Calculations on neutral V_H (4-fold site) in BaCa2Ti2H14 (I4/mmm, No. 139) (38 atoms per supercell) with r2SCAN yield a cell spin magnetic moment of 1 μ_B and a maximum local spin moment of 0.250 μ_B. With HSE06, we obtain for neutral Vac_V in BaAg2VS4 (I222, No. 23) (32 atoms per supercell) a cell spin magnetic moment of 0.751 μ_B and a maximum local spin moment of 0.950 μ_B. With rVV10, we obtain for Se_Br in C2NH8Br (P21/m, No. 11) (substituted fraction x = 1/4) a cell spin magnetic moment of 1 μ_B and a maximum local spin moment of 0.487 μ_B. Calculations on P_O (next to 1 Nb and 2 V) in VNbO4 (I-4m2, No. 119) (substituted fraction x = 1/20) with HSE06 yield a cell spin magnetic moment of 7 μ_B and a maximum local spin moment of 1.651 μ_B. Calculations on Mn_Co in Sr2CoTaO6 (Fm-3m, No. 225) (substituted fraction x = 1/4) with HSE06 yield a cell spin magnetic moment of 4 μ_B and a maximum local spin moment of 3.229 μ_B. Calculations on In substituting for Sn (next to 4 Ge) in Sn5Ge7Si4 (P3m1) (1 in 15) with LDA (remark: doubtful) yield a cell spin magnetic moment of 0.370 μ_B and a maximum local spin moment of 0.041 μ_B. With LDA, we obtain for neutral V_Mg (site 2 of 2) in MgCd2S3 (Cm, No. 8) (36 atoms per supercell) a cell spin magnetic moment of 0.000 μ_B and a maximum local spin moment of 0.000 μ_B. With r2SCAN+rVV10, we obtain for W_Re (7-fold site) in rhenium triiodide (P21/m, No. 11) (substituted fraction x = 1/6) a cell spin magnetic moment of 1 μ_B and a maximum local spin moment of 0.459 μ_B. With r2SCAN-L, we obtain for Sn_Fe in LiMgFeO3 (C2, No. 5) (substituted fraction x = 1/8) a cell spin magnetic moment of 4.009 μ_B and a maximum local spin moment of 3.892 μ_B. Calculations on P_S in a sheet of MoSSe (substituted fraction x = 1/12) with r2SCAN+D3(BJ)-ATM yield a cell spin magnetic moment of 1 μ_B and a maximum local spin moment of 0.256 μ_B. With r2SCAN, we obtain for Ga_Zn in Ca3ZnMnO6 (R-3c, No. 167) (substituted fraction x = 1/4) (remark: not the ground state; doubtful: the run may have ended in a false, metastable or unconverged electronic or spin state) a cell spin magnetic moment of 11 μ_B and a maximum local spin moment of 2.453 μ_B. Calculations on Zr substituting for Y (6-fold site) in MgY2O4 (Imma) (1 in 8) with HSE06 (remark: doubtful) yield a cell spin magnetic moment of 0.250 μ_B and a maximum local spin moment of 0.103 μ_B. Calculations on Cr_In in 2H-indium arsenide (substituted fraction x = 1/18) with vdW-DF2 (remark: doubtful: the moment doesn't fit the electron count, so bands are partly filled on this k-mesh) yield a cell spin magnetic moment of 2.75 μ_B and a maximum local spin moment of 2.790 μ_B. With r2SCAN, we obtain for a neutral F interstitial in Hf2ZrTiO8 (P-42m) (24-atom cell) a cell spin magnetic moment of 1 μ_B and a maximum local spin moment of 0.115 μ_B. Calculations on neutral V_N (site 3 of 8) in ordered Sc0.5In0.125Ga0.375N (P3m1, No. 156) (48 atoms per supercell) with r2SCAN (remark: doubtful: the moment doesn't fit the electron count, so bands are partly filled on this k-mesh) yield a cell spin magnetic moment of 0.846 μ_B and a maximum local spin moment of 0.067 μ_B. With r2SCAN, we obtain for Ni substituting for Pd (site 2 of 4) in WPd9Zn2 (P4/mmm) (1 in 36) (remark: doubtful) a cell spin magnetic moment of 1.774 μ_B.